Crystal, Symmetry, System, Theory, Calculated Eg [eV]
HfZr3O8, C2/m, at 4 GPa, rSCAN, 3.9